DFT results

r2SCAN run on Ga2SeS, atomically thin sheet (remark: doubtful) finished: EA = 3.5 eV
HSE06@PBE run on BiSbTe3, atomically thin sheet finished: EA = 4.1 eV
PBEsol run on Bi2Sb2SeTe5, sheet, +3% uniaxial strain along a shortest lattice vector finished: EA = 4.7 eV
HSE06@PBE run on InGaSe2, sheet, +1% biaxial strain in its plane finished: EA = 3.9 eV